Calculated properties

At the HSE06 level, the Cl-F pair (Cl_C–F_i) in 4H-carborundum (P63mc) (4H polytype, charge +1, spin 1/2, on the hexagonal site of C, about C1 symmetry, nucleus: Si with 4 C at 1.87 to 1.91 Å, 3.13 Å from the atom with the most spin) (remark: the isotropic part lacks core polarization) shows a principal ²⁹Si hyperfine value (smallest in size) of -26.7 MHz, a principal ²⁹Si hyperfine value (middle in size) of -26.9 MHz and a principal ²⁹Si hyperfine value (largest in size) of -32.7 MHz.